Calculated properties

Task: estimate the DFT-LDA result for ordered Si$_{0.5}$Ge$_{0.125}$Sn$_{0.375}$ [R3m].
Answer: N(E) within ~0.2 eV of E$_{F}$ 0.194 states/eV per atom